Simulation summary

| Formula | Space group | Functional | Result |
|---|---|---|---|
| Ga4 O8 Sn1 | C2/m, No. 12 | r2SCAN+rVV10 | average volume per atom 11 Å3/atom |
| Sc2NiAl8 | P4/mmm | MS2 | net spin moment 0.0 Bohr magnetons per atom |